HSE06 predicts that a Zr atom (bonded to 7 O at 1.96 to 2.46 Å; 2.7 Å from the defect's centre; 0.9 Å into the amorphous ZrO2 from the interface) at an O vacancy (charge +2; 2.8 Å into the amorphous ZrO2 from the interface) in a stack of ZrO2 on SiO2 (both amorphous) (remark: one small model of the interface; includes a wider rearrangement of the stack; atoms move off their sites) has an IAO atomic charge of zirconium in the electronic ground state of 1.66 e.